DFT results

According to r2SCAN meta-GGA, the 14 O atoms (those within 4 Å of the defect) at an O vacancy holding one H (charge +1; as H on metal; the missing O was bonded to 1 Ga and 3 Zn; nearest metals Ga at 1.8 Å, Zn at 2.1 Å, Zn at 2.6 Å, Zn at 2.8 Å and Ga at 3.2 Å) in amorphous Ga-Zn-O with Ga:Zn = 1:5 (remark: not checked against measurements; a learned potential made the glass; without the cell's charged background, about 0.2 eV higher per unit of positive charge) has a mean O 1s ΔBE (initial state, same atoms, defective minus defect-free) of 0.16 eV.

At the rev-vdW-DF2 level, AlI₃* dissociation to AlI₂* and I* on the Al/Ir-terminated IrAl(110) surface at a preadsorbed Cl coverage of 7.8 nm⁻² (periodic surface cell of 1.02 square nanometres) (remark: the barrier may be too high, as the path starts above the reactants' lowest state; the saddle is mainly another motion than the bond's breaking) shows an Al–I distance in the transition state, breaking bond of 2.70 Å, an imaginary frequency of the transition state (magnitude, rigid slab) of 16 cm^-1, a net Bader charge of the adsorbate at the transition state of 0.49 e and a ΔZPE‡ (forward) of -0.01 eV.

At the r2SCAN on r2SCAN+rVV10 geometries level, a Si atom (in Cl3Si; bonded to 3 Cl) of the adsorbed product of the step SiCl3* → SiCl2* + Cl* (earlier: Si2Cl6 dissociates at its bond to SiCl3; SiCl3 = trichlorosilyl) on clean α-Al₂O₃(0001) surface (0.73 nm⁻² coverage) (remark: the product may have lower forms) shows a ground-state Bader charge of Si of 1.44 e, a Si Bader charge (core-hole state, incl. hole charge) of 1.27 e and a number of electrons gained by the adsorbate on core-hole formation from Bader analysis, which overestimates the charge transfer of 0.17.

At the HSE06 on r2SCAN geometries level, a Ga atom (bonded to 4 O; 3.84 Å from the defect) at interstitial H (charge +1; as a hydroxyl; nearest metals Ga at 2.3 Å, Ga at 2.4 Å, In at 2.5 Å, Ga at 3.0 Å and In at 3.0 Å) in amorphous In-Ga oxide (In:Ga = 1:2) (remark: such values missed their lab check; a learned potential made the glass) shows a gallium-71 quadrupolar coupling C_Q of 14.8 MHz.